Computed values

gray As, at 2 GPa, starting from the C2/m structure / PBE+rVV10L (remark: doubtful: it includes the strain energy of another functional's geometry) / H − H(Cmce) -49.12 meV per atom